First-principles data

We ran r2SCAN meta-GGA on a Zn atom (bonded to 5 O; to 4 O without the defect; 2.39 Å from the defect) at interstitial H (charge +1; as a hydroxyl; nearest metals Zn at 2.3 Å, Zn at 2.4 Å, Ga at 2.5 Å, Ga at 2.8 Å and In at 3.2 Å) in a-InGaZnO4 obtained at a quenching rate of 270 K ps⁻¹ (remark: such values missed their lab check; a learned potential made the glass) and found that its quadrupole coupling C_Q of ⁶⁷Zn is -16.4 MHz and its field-gradient asymmetry η is 0.84.